Simulation summary

1. tetragonal V5SiC2 (space group No. 140), dilute Y dopant: r2SCAN solution energy of Y relative to its pure element 2.83 eV, heat of solution of yttrium at its solubility limit 3.39 eV, volume change per Y solute atom 12.4 Å^3